According to PET-OMat-S (machine-learned potential), Ba<sub>4</sub>In<sub>5</sub>GaSi<sub>2</sub> (barium indium gallium silicide) (Imm2) has a maximum zone-centre phonon frequency ω<sub>max</sub> of the modelled cell of 227.3 cm^-1.

At the HSE06+D3 level, YBr<sub>3</sub> (yttrium bromide) (C2/m) shows a maximum zone-centre phonon frequency ω<sub>max</sub> of the modelled cell of 222.0 cm^-1.

At the rigid-ion Morse (force field) level, Ba2TiSnO6 (Fm-3m) shows a maximum zone-centre phonon frequency ω<sub>max</sub> of the modelled cell of 797.4 cm^-1.

According to r2SCAN, K<sub>4</sub>NaAg<sub>3</sub>O<sub>4</sub> (potassium sodium silver oxide) (I-42m) has a maximum zone-centre phonon frequency ω<sub>max</sub> of the modelled cell of 336.4 cm^-1.